Cs2NaGdCl6 (space group Fm-3m), anion: Cl, start: crystal by r²SCAN => ΔE_hydrolysis (to HCl) 0.40 eV per H₂O